DFT results

At the HSE level, an interstitial chromium atom (Cr_{i}) in ordered Hf0.5Zr0.5O2 in P21 (atomically ordered alloy) shows a distance from the Cr atom to its nearest neighbour, O (charge +5) of 1.67 Å, a distance from the Cr atom to its nearest neighbour, O (charge +4) of 1.81 Å, a distance from the Cr atom to its nearest neighbour, O (charge +3) of 1.89 Å, a distance from the Cr atom to its nearest neighbour, O (charge +2) of 1.93 Å, a distance from the Cr atom to its nearest neighbour, O (charge +1) of 1.95 Å and a distance from the Cr atom to its nearest neighbour, O (charge -1) of 1.96 Å.